Calculated properties

PbNbS₂ (space group P6₃/mmc, #194) by r2SCAN+rVV10 -> width of the energy window where the principal components of Re ε differ in sign 0.39 eV, chroma √(a*² + b*²) 4, lightness in CIE L*a*b* colour space 69, CIE a* -1, color coordinate b* -3, minimum principal-axis plasma energy ħω_p,min 2.58 eV